Simulation summary

Rh3AuAl4 (P4/mmm, tetragonal) was studied in r²SCAN, where its number of electrons in occupied 4d states per Rh atom equals 8.5, its occupied Rh 4d band center relative to the Fermi level equals -3.47 eV, its number of electrons in occupied 5d states per Au atom equals 9.6, its occupied Au 5d band center relative to the Fermi level equals -5.96 eV, its number of electrons in occupied 3p states per Al atom equals 2.1 and its occupied Al 3p band center relative to the Fermi level equals -4.86 eV.
Na2HgGeO4 (Pmn2_1, orthorhombic) was studied in r²SCAN, where its number of electrons in occupied 2p states per O atom equals 5.1 and its normalized first moment of the occupied O 2p projected density of states about the VBM equals -1.63 eV.
Within r2SCAN+rVV10, C3H10N10O2 (P-1) is found to have a number of electrons in occupied 2p states per C atom of 2.3, a normalized first moment of the occupied C 2p projected density of states about the VBM of -5.76 eV, a number of electrons in occupied 1s states per H atom of 0.5, a normalized first moment of the occupied H 1s projected density of states about the VBM of -6.80 eV, a number of electrons in occupied 2p states per O atom of 4.5 and a normalized first moment of the occupied O 2p projected density of states about the VBM of -3.10 eV.
Sr2HgBi2 (Cmc21) was studied in r2SCAN+rVV10, where its number of electrons in occupied 5d states per Hg atom equals 9.9, its occupied Hg 5d band center relative to the Fermi level equals -7.53 eV, its number of electrons in occupied 6s states per Bi atom equals 1.8, its occupied Bi 6s band center relative to the Fermi level equals -10.84 eV, its number of electrons in occupied 6p states per Bi atom equals 4.6 and its occupied Bi 6p band center relative to the Fermi level equals -1.87 eV.
Ti4Ga2CO (P-3m1, trigonal) was studied in r²SCAN, where its number of electrons in occupied 3d states per Ti atom equals 2.8, its occupied Ti 3d band center relative to the Fermi level equals -2.28 eV, its number of electrons in occupied 4s states per Ga atom equals 1.2, its occupied Ga 4s band center relative to the Fermi level equals -6.24 eV, its number of electrons in occupied 4p states per Ga atom equals 2.3 and its occupied Ga 4p band center relative to the Fermi level equals -2.91 eV.
Within r²SCAN, Ti3Pd4P4 (Pm, monoclinic) is found to have a number of electrons in occupied 3d states per Ti atom of 2.9, an occupied Ti 3d band center relative to the Fermi level of -2.43 eV, a number of electrons in occupied 4d states per Pd atom of 9.2, an occupied Pd 4d band center relative to the Fermi level of -4.15 eV, a number of electrons in occupied 3p states per P atom of 3.8 and an occupied P 3p band center relative to the Fermi level of -4.45 eV.
Within r²SCAN, IrZn2Ga (P6_3/mmc, hexagonal) is found to have a number of electrons in occupied 4p states per Ga atom of 2.6 and an occupied Ga 4p band center relative to the Fermi level of -4.08 eV.
Within r2SCAN+rVV10, SrIn4Se7 (Pmn2_1, orthorhombic) is found to have a number of electrons in occupied 5s states per In atom of 1.0, a normalized first moment of the occupied In 5s projected density of states about the VBM of -5.74 eV, a number of electrons in occupied 5p states per In atom of 1.6, a number of electrons in occupied 4p states per Se atom of 4.6 and a normalized first moment of the occupied Se 4p projected density of states about the VBM of -1.88 eV.
Cs2P3Se6 (P2_1/c, monoclinic) was studied in r2SCAN+rVV10, where its number of electrons in occupied 5p states per Cs atom equals 6.0, its normalized first moment of the occupied Cs 5p projected density of states about the VBM equals -7.56 eV, its number of electrons in occupied 3p states per P atom equals 3.1, its number of electrons in occupied 4p states per Se atom equals 4.5 and its normalized first moment of the occupied Se 4p projected density of states about the VBM equals -2.01 eV.
Within r²SCAN, ScRuCu2 (P4/mmm, tetragonal) is found to have a number of electrons in occupied 3d states per Sc atom of 2.0, an occupied Sc 3d band center relative to the Fermi level of -2.46 eV, a number of electrons in occupied 4d states per Ru atom of 7.7, an occupied Ru 4d band center relative to the Fermi level of -1.94 eV, a number of electrons in occupied 3d states per Cu atom of 9.7 and an occupied Cu 3d band center relative to the Fermi level of -3.11 eV.
Within r²SCAN, Hf2ReRh (Fm-3m) is found to have a number of electrons in occupied 5d states per Hf atom of 2.9, an occupied Hf 5d band center relative to the Fermi level of -2.86 eV, a number of electrons in occupied 5d states per Re atom of 6.2, an occupied Re 5d band center relative to the Fermi level of -2.18 eV, a number of electrons in occupied 4d states per Rh atom of 8.2 and an occupied Rh 4d band center relative to the Fermi level of -3.35 eV.
Within r2SCAN+rVV10, SiAs4Te7 (P-3m1, trigonal) is found to have a number of electrons in occupied 3p states per Si atom of 2.3, a normalized first moment of the occupied Si 3p projected density of states about the VBM of -4.54 eV, a number of electrons in occupied 4s states per As atom of 1.9, a normalized first moment of the occupied As 4s projected density of states about the VBM of -11.06 eV, a number of electrons in occupied 4p states per As atom of 3.0 and a normalized first moment of the occupied As 4p projected density of states about the VBM of -4.42 eV.
Within r²SCAN, MgAu3Zn2 (P4/mmm, tetragonal) is found to have a number of electrons in occupied 5d states per Au atom of 9.8, an occupied Au 5d band center relative to the Fermi level of -5.11 eV, a number of electrons in occupied 3d states per Zn atom of 10 and an occupied Zn 3d band center relative to the Fermi level of -7.91 eV.
Zr3ZnIn (P2_1/m, monoclinic) was studied in r²SCAN, where its number of electrons in occupied 5p states per In atom equals 2.6 and its occupied In 5p band center relative to the Fermi level equals -2.26 eV.
Gd3Cu4Sn4 (Immm, orthorhombic) was studied in r²SCAN, where its number of electrons in occupied 5s states per Sn atom equals 1.4, its occupied Sn 5s band center relative to the Fermi level equals -7.79 eV, its number of electrons in occupied 5p states per Sn atom equals 3.2 and its occupied Sn 5p band center relative to the Fermi level equals -2.64 eV.
BaBi2O6 (P-31m, trigonal) was studied in r²SCAN, where its number of electrons in occupied 2p states per O atom equals 5.0 and its normalized first moment of the occupied O 2p projected density of states about the VBM equals -1.35 eV.
EuGdCuS3 (Cmcm, orthorhombic) was studied in r²SCAN, where its number of electrons in occupied 3d states per Cu atom equals 9.7, its normalized first moment of the occupied Cu 3d projected density of states about the VBM equals -3.18 eV, its number of electrons in occupied 3p states per S atom equals 4.7 and its normalized first moment of the occupied S 3p projected density of states about the VBM equals -4.15 eV.
Within r²SCAN, Ag2Zn(SCN)4 (C2/c, monoclinic) is found to have a number of electrons in occupied 2p states per N atom of 3.8, a normalized first moment of the occupied N 2p projected density of states about the VBM of -4.13 eV, a number of electrons in occupied 3p states per S atom of 4.3 and a normalized first moment of the occupied S 3p projected density of states about the VBM of -2.86 eV.
Within r2SCAN+rVV10, K2C4O2S2·2H2O (P2_1/c, monoclinic) is found to have a number of electrons in occupied 3p states per K atom of 6.0, a normalized first moment of the occupied K 3p projected density of states about the VBM of -12.51 eV, a number of electrons in occupied 1s states per H atom of 0.4, a normalized first moment of the occupied H 1s projected density of states about the VBM of -7.98 eV, a number of electrons in occupied 2p states per C atom of 2.3 and a normalized first moment of the occupied C 2p projected density of states about the VBM of -5.67 eV.
nickelphosphide (Ni3P) was studied in r²SCAN, where its number of electrons in occupied 3d states per Ni atom equals 8.9, its occupied Ni 3d band center relative to the Fermi level equals -2.20 eV, its number of electrons in occupied 3p states per P atom equals 3.8 and its occupied P 3p band center relative to the Fermi level equals -6.14 eV.
CuCr(PO4)2 (P21/m) was studied in r2SCAN+U, where its number of electrons in occupied 2p states per O atom equals 5.0 and its normalized first moment of the occupied O 2p projected density of states about the VBM equals -3.50 eV.
Within r²SCAN, lonsdaleite Ge is found to have a number of electrons in occupied 4s states per Ge atom of 1.3, a normalized first moment of the occupied Ge 4s projected density of states about the VBM of -9.53 eV, a number of electrons in occupied 4p states per Ge atom of 2.7 and a normalized first moment of the occupied Ge 4p projected density of states about the VBM of -3.99 eV.
Gd2IrAl4Ge2 (I4/mmm, tetragonal) was studied in r²SCAN, where its number of electrons in occupied 5d states per Gd atom equals 2.3, its occupied Gd 5d band center relative to the Fermi level equals -2.61 eV, its number of electrons in occupied 4f states per Gd atom equals 7.0, its occupied Gd 4f band center relative to the Fermi level equals -5.48 eV, its number of electrons in occupied 5d states per Ir atom equals 8.2 and its occupied Ir 5d band center relative to the Fermi level equals -3.90 eV.
Pb(SCN)2 (C2/c) was studied in r2SCAN+rVV10, where its number of electrons in occupied 6s states per Pb atom equals 1.9, its normalized first moment of the occupied Pb 6s projected density of states about the VBM equals -6.32 eV, its number of electrons in occupied 6p states per Pb atom equals 1.1, its normalized first moment of the occupied Pb 6p projected density of states about the VBM equals -4.06 eV, its number of electrons in occupied 2p states per C atom equals 2.1 and its normalized first moment of the occupied C 2p projected density of states about the VBM equals -4.29 eV.
ScAuP2 (P4/nmm, tetragonal) was studied in r²SCAN, where its number of electrons in occupied 3d states per Sc atom equals 1.9, its occupied Sc 3d band center relative to the Fermi level equals -2.46 eV, its number of electrons in occupied 5d states per Au atom equals 9.7, its occupied Au 5d band center relative to the Fermi level equals -4.75 eV, its number of electrons in occupied 3p states per P atom equals 3.7 and its occupied P 3p band center relative to the Fermi level equals -3.22 eV.
Within r²SCAN, Pt2AuIn4 (R-3m, rhombohedral) is found to have a number of electrons in occupied 5p states per In atom of 1.9 and an occupied In 5p band center relative to the Fermi level of -3.58 eV.
CsTl2ZnF5 (I4/mcm, tetragonal) was studied in r²SCAN, where its number of electrons in occupied 5p states per Cs atom equals 5.9, its normalized first moment of the occupied Cs 5p projected density of states about the VBM equals -6.14 eV, its number of electrons in occupied 6s states per Tl atom equals 1.8, its normalized first moment of the occupied Tl 6s projected density of states about the VBM equals -2.41 eV, its number of electrons in occupied 6p states per Tl atom equals 0.5 and its normalized first moment of the occupied Tl 6p projected density of states about the VBM equals -3.28 eV.
Within r2SCAN+rVV10, Cs5P2I (I4/mcm, tetragonal) is found to have a number of electrons in occupied 5p states per Cs atom of 5.9, a normalized first moment of the occupied Cs 5p projected density of states about the VBM of -10.49 eV, a number of electrons in occupied 3p states per P atom of 4.4, a normalized first moment of the occupied P 3p projected density of states about the VBM of -1.54 eV, a number of electrons in occupied 5p states per I atom of 5.7 and a normalized first moment of the occupied I 5p projected density of states about the VBM of -4.78 eV.
Li2Ni3TeO8 (C2/m, monoclinic) was studied in r2SCAN+U, where its number of electrons in occupied 3d states per Ni atom equals 8.1, its normalized first moment of the occupied Ni 3d projected density of states about the VBM equals -3.46 eV, its number of electrons in occupied 5s states per Te atom equals 0.7, its normalized first moment of the occupied Te 5s projected density of states about the VBM equals -10.31 eV, its number of electrons in occupied 5p states per Te atom equals 1.2 and its normalized first moment of the occupied Te 5p projected density of states about the VBM equals -6.48 eV.
LaCu2Ge2 (I4/mmm, tetragonal) was studied in r²SCAN, where its number of electrons in occupied 4s states per Ge atom equals 1.4, its occupied Ge 4s band center relative to the Fermi level equals -8.92 eV, its number of electrons in occupied 4p states per Ge atom equals 3.1 and its occupied Ge 4p band center relative to the Fermi level equals -3.11 eV.
NaScSnBr6 (P-31c) was studied in r2SCAN+rVV10, where its number of electrons in occupied 3d states per Sc atom equals 1.5, its number of electrons in occupied 5s states per Sn atom equals 1.9, its normalized first moment of the occupied Sn 5s projected density of states about the VBM equals -5.14 eV, its number of electrons in occupied 5p states per Sn atom equals 1.4, its number of electrons in occupied 4p states per Br atom equals 5.5 and its normalized first moment of the occupied Br 4p projected density of states about the VBM equals -2.33 eV.
ScZrGa3 (Cmcm, orthorhombic) was studied in r²SCAN, where its number of electrons in occupied 3d states per Sc atom equals 1.9, its occupied Sc 3d band center relative to the Fermi level equals -1.80 eV, its number of electrons in occupied 4d states per Zr atom equals 3.1, its occupied Zr 4d band center relative to the Fermi level equals -1.66 eV, its number of electrons in occupied 4s states per Ga atom equals 1.0 and its occupied Ga 4s band center relative to the Fermi level equals -7.25 eV.